Calculated properties

| crystal | space group | case | experiment | theory | remark | magnetic moment [μB per atom] |
|---|---|---|---|---|---|---|
| iron(III) tantalate | No. 35 | - | - | HSE06 | not the ground state | 0.83 |
| CrFeNi2 | No. 99 | - | - | PBEsol | - | 0.62 |
| zinc manganite | No. 141 | ε_[001] = +2.4%, uniaxial | - | LDA | not the ground state | 1.14 |
| La3TiAl2O9 | P4/mmm | -2% uniaxial strain along [110] | - | PBE | - | 0.05 |
| Co2NiPt | I4/mmm | - | - | PBEsol | - | 1.13 |
| AgCuNiBi | No. 216 | cell parameters taken from AgCuNiSn | - | WC | - | 0.00 |
| Na4FeO3 | No. 9 | FM | - | mBJ | - | 0.50 |
| WCo | P-6m2 | - | - | SCAN | - | 0.46 |
| beta-cupric pyrophosphate | No. 12 | (100) in-plane biaxial strain of -0.5% | - | PBEsol | not the ground state | 0.17 |
| Bh CoPt | - | at 4 GPa | CoPt (tetragonal, P4/mmm) at ambient pressure: saturation moment per atom 1.18 μB (low temperature) | PBEsol | - | 1.13 |
| CePtSi2 | No. 63 | (100) in-plane biaxial strain of +0.5% | - | PBE | - | 0.10 |
| ordered CrP0.5As0.5 | No. 187 | at 6 GPa | - | rSCAN | - | 1.26 |
| Ru2ZrTiN4 | Cmmm | at 2 GPa | - | PBE | - | 0.12 |
| CoFe | No. 65 | (001) in-plane biaxial strain of -1% | unstrained CoFe (CuZn type, Pm-3m): saturation moment per atom 2.35 μB (0 K, ordered state) | revPBE | - | 2.23 |
| TiNiGe | No. 216 | cell parameters taken from TiNiSn | - | PBE | - | 0.00 |
| MnBi2Se2Te2 | No. 160 | +2% equibiaxial strain in (0001), other strain components zero | - | PBE | - | 0.71 |
| FePd2Pt | Pmmm | - | - | PBE | - | 0.98 |
| MgMnZn8O10 | No. 156 | - | - | PBE+U | - | 0.25 |
| BaYCuCoO5 | No. 99 | ε_[100] = +1%, uniaxial | - | PBEsol | doubtful | 0.02 |
| CrFeZnTl | No. 99 | - | - | SCAN | not the ground state | 1.58 |
| B2 iron monoaluminide | - | (001) in-plane biaxial strain of -0.8% | - | PBE | - | 0.35 |
| La3FeAl2O9 | No. 123 | - | - | LDA | doubtful: the k-mesh, or the interpolation on it, may be too coarse | 0.17 |
| IrCoAl2 | P4/mmm | +1% uniaxial strain along [110] | - | PBE | - | 0.07 |
| PdCo2Ni | No. 11 | (100) in-plane biaxial strain of -1% | - | PBEsol | - | 1.08 |
| Hg4MnB2O6 | Pnnm | - | - | r2SCAN | - | 0.38 |
| TiCo2Ta | No. 123 | shear strain of +2.4% between the [001] and [110] directions | - | PBE | - | 0.00 |
| CoNi2GeAl2 | No. 99 | ε_[110] = -1.2%, uniaxial | - | PBE | - | 0.10 |
| Ca2TiVO6 | P4/mmm | - | - | LDA | - | 0.04 |
| MnPO4 | Cmcm | +2% biaxial strain in the (001) plane | - | PBE | - | 0.67 |
| barium manganite | No. 186 | (0001) in-plane biaxial strain of +0.75% | - | WC | - | 0.60 |
| CoZnO2 | No. 8 | -2.25% equibiaxial strain in (001), other strain components zero | - | PBEsol | - | 0.00 |
| Li2Cu2MoS4 | I-42m | - | - | PBE | - | 0.22 |